SevenNet-l3i5 (machine-learned potential) predicts that the cobalt manganese oxide Co2Mn3O8 (P6_3mc, #186) (remark: not the ground state) has a G_VRH of 40.37 GPa, a polycrystalline Young's modulus (Hill) of 108.9 GPa, a C11 of 219.9 GPa, a C12 of 108.2 GPa, a C13 of 79.76 GPa and a C33 of 143.0 GPa.

PET-OMat-S (machine-learned potential) gives Be2Zn3S2Se3 (R3m, #160) a G_VRH of 35.07 GPa, a polycrystalline Young's modulus (Hill) of 89.45 GPa, a C11 of 114.5 GPa, a C12 of 41.83 GPa, a C13 of 36.27 GPa and a C33 of 141.0 GPa.

PET-OMAD-S (machine-learned potential) gives the lanthanum molybdenum sulfide La6MoS12 (R-3, #148) a G_VRH of 12.34 GPa, a polycrystalline Young's modulus (Hill) of 33.43 GPa, a C11 of 70.09 GPa, a C12 of 40.29 GPa, a C13 of 26.63 GPa and a C33 of 39.85 GPa.

MACE-MPA-0 (machine-learned potential) gives SrNiAuCd (R3m) a G_VRH of 19.47 GPa, a polycrystalline Young's modulus (Hill) of 51.32 GPa, a C11 of 89.61 GPa, a C12 of 47.40 GPa, a C13 of 24.12 GPa and a C33 of 65.11 GPa.

MACE-MPA-0 (machine-learned potential) predicts that ScZrCu4Ga2 intermetallic (P-6m2, #187) has a G_VRH of 54.25 GPa, a polycrystalline Young's modulus (Hill) of 141.1 GPa, a C11 of 194.4 GPa, a C12 of 101.0 GPa, a C13 of 66.63 GPa and a C33 of 203.3 GPa.

DFT (LDA) predicts that the lead tin telluride PbSn3Te4 (Cmmm, #65) has a G_VRH of 31.52 GPa, a polycrystalline Young's modulus (Hill) of 77.75 GPa, a Poisson's ratio ν_H in the Hill approximation of 0.234, a longitudinal wave velocity of the polycrystalline aggregate of 3.548 km/s, a transverse elastic wave velocity in the polycrystal of 2.092 km/s and a Debye temperature from elastic constants of 219.8 K.

PET-OMAD-S (machine-learned potential) gives Nb2Mo intermetallic (I4/mmm, #139) a G_VRH of 53.50 GPa, a polycrystalline Young's modulus (Hill) of 146.0 GPa, a C11 of 288.2 GPa, a C12 of 129.4 GPa, a C13 of 124.0 GPa and a C33 of 286.0 GPa.

PET-MAD-S 1.6 (machine-learned potential) gives the magnesium mercury germanide Mg2HgGe (Fm-3m, #225) a G_VRH of 10.35 GPa, a polycrystalline Young's modulus (Hill) of 29.35 GPa, a C11 of 71.41 GPa, a C12 of 53.78 GPa, a C44 of 11.52 GPa and a Poisson's ratio ν_H in the Hill approximation of 0.418.

PET-OMat-S (machine-learned potential) gives ZrNbMn2 intermetallic (P4/mmm, #123) a G_VRH of 61.66 GPa, a polycrystalline Young's modulus (Hill) of 164.5 GPa, a C11 of 313.7 GPa, a C12 of 92.46 GPa, a C13 of 92.53 GPa and a C33 of 305.8 GPa.

MACE-MPA-0 (machine-learned potential) gives Ta3Nb3Pt2 (Pmm2) a G_VRH of 91.83 GPa, a polycrystalline Young's modulus (Hill) of 243.2 GPa, a Poisson's ratio ν_H in the Hill approximation of 0.324, a longitudinal wave velocity of the polycrystalline aggregate of 4.932 km/s, a transverse elastic wave velocity in the polycrystal of 2.516 km/s and a Debye temperature from elastic constants of 324.3 K.

PET-OMat-S+D3(BJ) (machine-learned potential) predicts that Sn2Se3S (C2, #5) (remark: doubtful: it relaxed to a cell whose proportions differ from the given one's by over 8%) has a G_VRH of 12.89 GPa, a polycrystalline Young's modulus (Hill) of 31.62 GPa, a maximum zone-centre vibrational frequency of the computational cell of 315.0 cm⁻¹, a SnSe2–SnS2 mixing energy (I-42d endmembers as reference) of 2.601 meV atom⁻¹, a Poisson's ratio ν_H in the Hill approximation of 0.226 and a longitudinal wave velocity of the polycrystalline aggregate of 2.737 km/s.

DFT-PBEsol gives Rb2NaMgF6 (Fm-3m) a G_VRH of 19.41 GPa, a polycrystalline Young's modulus (Hill) of 50.10 GPa, a C11 of 75.96 GPa, a C12 of 21.72 GPa, a C44 of 15.48 GPa and a Poisson's ratio ν_H in the Hill approximation of 0.290.

DFT-PBEsol gives VIrSi (F-43m) a G_VRH of 82.65 GPa, a polycrystalline Young's modulus (Hill) of 220.4 GPa, a C11 of 298.3 GPa, a C12 of 181.4 GPa and a C44 of 104.2 GPa.

rev-vdW-DF2 gives SnInAsSe (P3m1, #156) a G_VRH of 18.20 GPa, a polycrystalline Young's modulus (Hill) of 45.59 GPa, a C11 of 76.18 GPa, a C12 of 20.13 GPa and a C13 of 19.74 GPa.

MACE-MPA-0 (machine-learned potential) gives LaIrRh intermetallic (Imma, #74) a G_VRH of 42.01 GPa, a polycrystalline Young's modulus (Hill) of 115.5 GPa, a Poisson's ratio ν_H in the Hill approximation of 0.375, a longitudinal wave velocity of the polycrystalline aggregate of 4.107 km/s, a transverse elastic wave velocity in the polycrystal of 1.837 km/s and a Debye temperature from elastic constants of 230.0 K.

DFT-PBEsol predicts that the yttrium aluminum indium oxide YAl2InO6 (R-3, #148) has a G_VRH of 77.15 GPa, a polycrystalline Young's modulus (Hill) of 198.3 GPa, a C11 of 318.0 GPa, a C12 of 115.2 GPa and a C13 of 73.55 GPa.

DFT-PBEsol gives Hg6S3Se2Te (P31m, #157) a G_VRH of 14.02 GPa, a polycrystalline Young's modulus (Hill) of 38.61 GPa, a C11 of 71.40 GPa, a C12 of 45.09 GPa, a C13 of 38.05 GPa and a C33 of 86.50 GPa.

DFT-PBEsol gives the gold cadmium aluminum selenide AuCd2AlSe4 (I-42m, #121) a G_VRH of 15.87 GPa, a polycrystalline Young's modulus (Hill) of 43.75 GPa, a C11 of 74.19 GPa, a C12 of 53.46 GPa and a C13 of 52.79 GPa.

DFT-PBEsol gives BiSO (I4/mmm, #139) a G_VRH of 21.27 GPa, a polycrystalline Young's modulus (Hill) of 58.63 GPa, a C11 of 146.9 GPa, a C12 of 86.82 GPa and a C13 of 39.68 GPa.

PET-OMAD-S (machine-learned potential) gives magnesium iron hexahydride (Fm-3m, #225) a G_VRH of 62.41 GPa, a polycrystalline Young's modulus (Hill) of 147.6 GPa, a C11 of 172.0 GPa, a C12 of 30.18 GPa, a C44 of 57.31 GPa and a Poisson's ratio ν_H in the Hill approximation of 0.182.

MACE-MPA-0 (machine-learned potential) predicts that the barium lanthanum telluride BaLaTe2 (P4/mmm, #123) has a G_VRH of 23.44 GPa, a polycrystalline Young's modulus (Hill) of 59.35 GPa, a C11 of 69.75 GPa, a C12 of 44.58 GPa, a C13 of 10.41 GPa and a C33 of 110.4 GPa.

DFT-PBEsol predicts that In2VAsO8 (Amm2) has a G_VRH of 40.66 GPa, a polycrystalline Young's modulus (Hill) of 103.9 GPa, a maximum zone-centre vibrational frequency of the computational cell of 922.4 cm⁻¹, an InVO4–InAsO4 mixing energy (Cmcm endmembers as reference) of 1.954 meV atom⁻¹, a Poisson's ratio ν_H in the Hill approximation of 0.277 and a longitudinal wave velocity of the polycrystalline aggregate of 5.146 km/s.

MACE-MPA-0 (machine-learned potential) predicts that CrMoRu (Imma) has a G_VRH of 96.95 GPa, a polycrystalline Young's modulus (Hill) of 263.7 GPa, a maximum zone-centre vibrational frequency of the computational cell of 242.4 cm⁻¹, a Cr2Ru–Mo2Ru mixing energy (Fd-3m endmembers as reference) of 41.51 meV atom⁻¹, a Poisson's ratio ν_H in the Hill approximation of 0.360 and a longitudinal wave velocity of the polycrystalline aggregate of 6.670 km/s.

PET-MAD-S 1.6 (machine-learned potential) gives Ga6N2P2SbAs (P1) a G_VRH of 52.46 GPa, a polycrystalline Young's modulus (Hill) of 131.4 GPa, a Poisson's ratio ν_H in the Hill approximation of 0.253, a Vickers hardness (empirical model) of 7.921 GPa, a longitudinal wave velocity of the polycrystalline aggregate of 5.461 km/s and a transverse elastic wave velocity in the polycrystal of 3.140 km/s.

DFT-PBEsol predicts that tetragonal platinum monosulfide has a G_VRH of 33.83 GPa, a polycrystalline Young's modulus (Hill) of 94.36 GPa, a C11 of 210.8 GPa, a C12 of 66.15 GPa, a C13 of 139.7 GPa and a C33 of 326.8 GPa.

PET-MAD-S 1.6 (machine-learned potential) predicts that the francium bismuth bromide FrBiBr6 (R-3, #148) has a G_VRH of 5.61 GPa, a polycrystalline Young's modulus (Hill) of 15.06 GPa, a C11 of 23.44 GPa, a C12 of 10.43 GPa, a C13 of 11.75 GPa and a C33 of 30.10 GPa.

PET-MAD-S 1.6 (machine-learned potential) predicts that BaAuZn2Sn intermetallic (I4mm, #107) has a G_VRH of 20.68 GPa, a polycrystalline Young's modulus (Hill) of 55.30 GPa, a C11 of 94.38 GPa, a C12 of 26.70 GPa, a C13 of 47.42 GPa and a C33 of 77.64 GPa.

MACE-MPA-0 (machine-learned potential) gives the strontium iridium rhodium oxide SrIrRhO6 (P312, #149) a G_VRH of 30.34 GPa, a polycrystalline Young's modulus (Hill) of 80.80 GPa, a C11 of 160.3 GPa, a C12 of 83.01 GPa, a C13 of 51.38 GPa and a C33 of 84.30 GPa.

PET-OMat-S (machine-learned potential) predicts that the titanium aluminum antimonide TiAlSb (P4/nmm, #129) has a G_VRH of 40.18 GPa, a polycrystalline Young's modulus (Hill) of 104.5 GPa, a C11 of 117.8 GPa, a C12 of 81.51 GPa, a C13 of 68.21 GPa and a C33 of 117.0 GPa.

PET-OMat-S (machine-learned potential) gives AlCo3Pt2 intermetallic (P2/m, #10) a G_VRH of 83.66 GPa, a polycrystalline Young's modulus (Hill) of 215.5 GPa, a Poisson's ratio ν_H in the Hill approximation of 0.288, a longitudinal wave velocity of the polycrystalline aggregate of 4.710 km/s, a transverse elastic wave velocity in the polycrystal of 2.570 km/s and a Debye temperature from elastic constants of 363.1 K.

MACE-MPA-0 (machine-learned potential) gives CuGa2S4 (I-4) a G_VRH of 19.76 GPa, a polycrystalline Young's modulus (Hill) of 50.62 GPa, a C11 of 49.64 GPa, a C12 of 29.81 GPa, a C13 of 32.48 GPa and a C33 of 59.47 GPa.

PET-OMAD-S+D3(BJ) (machine-learned potential) predicts that HfZr2S2Se4 (P3m1) has a G_VRH of 32.60 GPa, a polycrystalline Young's modulus (Hill) of 79.19 GPa, a C11 of 118.9 GPa, a C12 of 24.64 GPa, a C13 of 18.77 GPa and a C33 of 69.09 GPa.